Computed values

CuCoRhF6 [P312] (spins up-up-down) was studied in TM, where its magnetic moment equals 0.1 μ_B/atom.
the Pt-Co-Al compound PtCo3Al [Imm2, No. 44] was studied in PBEsol, where its incompressibility equals 213 GPa.
the Au-Ni compound Au7Ni [I4/mmm, No. 139] was studied in PET-OMat-S (machine-learned potential), where its volume equals 17 Å³ per atom.
Within HSE06+D3, C7H5P [Pc, No. 7] is found to have a theoretical band-gap energy of 3.8 eV.
Within r²SCAN, magnesium nickel oxide (Mg5Ni3O8) [R-3m, No. 166] (spins up-up-down) is found to have a magnetic moment of 0.1 μ_B/atom.
zinc mercury telluride (Zn2HgTe3) [P1, No. 1] (-2.4% uniaxial strain along [001]) was studied in r²SCANh, where its theoretical minimum direct energy gap equals 1.079 eV.
Within EAM (force field), the Cu-Au-Ag compound Cu3AuAg6 [C2, No. 5] is found to have a volume of 16 Å³ per atom.
Within r²SCAN, copper gallium tin selenide (CuGaSnSe4) [Imma, No. 74] is found to have a ΔEf of -0.4 eV/atom.